Calculated properties

r2SCAN+rVV10 gives Si on Ge's site in Ge4Se3S [P-1] (an ordered alloy, on the 2i site with 1 S + 2 Se neighbours at a mean 2.53 Å) a Bader charge of the Si atom in charge state 0 of 1.08 e.
HSE06 on r2SCAN+rVV10 geometries gives an unsupported (001) nanosheet comprising 6 cationic layers of t-ZrO2 (P42/nmc) (indexed with a = 3.6 Å, b = 3.6 Å, c = 5.2 Å, coverage of 4 H2O per 26 Å² on each surface) (remark: not checked against measurements; the bare film is only metastable; it may have no barrier to the lower form; some molecules are loosely bound and turn easily; sensitive to the arrangement of H; only metastable) a shift in bulk-based ionization potential from the bare-slab value (averaged over both surfaces) of -0.60 eV.
r2SCAN+rVV10 gives antipolar orthorhombic (Pbca) HfO2 with In on 6.25% of the cation sites and compensating vacancies on 1.56% of the O sites (clamped to the polar phase's (111) plane at +2% biaxial strain, in its own lowest orientation, one quasi-random Hf30In2O63 cell) an effective coordination number (ECN) of In of 6.3, a mean bond distance of In to its bonded neighbours of 2.203 Å, an effective coordination number (ECN) of Hf of 6.7, a mean bond distance of Hf to its bonded neighbours of 2.141 Å, an effective coordination number (ECN) of O of 3.4 and a mean bond distance of O to its bonded neighbours of 2.144 Å.
binary-encounter-Bethe (BEB) theory on G0W0 levels//ωB97X-D3(BJ) gives gaseous P(OMe)2 (name: dimethoxophosphorus) (remark: not checked against measurements) a position of the maximum in the electron ionisation cross-section of 78 eV.